First-principles data

[r2SCAN] trigonal Br9 Cs3 Sn2 (P3m1): computed smallest direct band-gap energy E_g,dir = 1.23 eV
[r2SCAN] monoclinic Cr1 Ge1 S4 Tl1 (P2/m): computed smallest direct band-gap energy E_g,dir = 1.14 eV
[HSE06] monoclinic In1 Li1 O4 Zn2 (Pc): computed smallest direct band-gap energy E_g,dir = 2.82 eV
[HSE06] orthorhombic Br1 S1 Y1 (Pmmn): computed smallest direct band-gap energy E_g,dir = 3.86 eV